Simulation summary

1. orthorhombic PbGeO4 (#65): GGA-PBE wavenumber of the lowest-lying optical phonon at the Brillouin zone centre (negative if imaginary) 49.55 cm^-1
2. rhombohedral Nb5C2N3 (#166): MACE-MPA-0 (machine-learned potential) wavenumber of the lowest-lying optical phonon at the Brillouin zone centre (negative if imaginary) -52.89 cm^-1
3. tetragonal Ga5As4Sb (#119): GFN1-xTB (tight binding) wavenumber of the lowest-lying optical phonon at the Brillouin zone centre (negative if imaginary) 32.46 cm^-1
4. tetragonal LiBiSn2O6 (#123): GGA-PBE wavenumber of the lowest-lying optical phonon at the Brillouin zone centre (negative if imaginary) -240.4 cm^-1